Calculated properties

formula  method  energy referenced to the starting point [eV]
Si: the Si(001) surface with 1 Ga and 3 H added, structure 65fbe1  r²SCAN  -0.36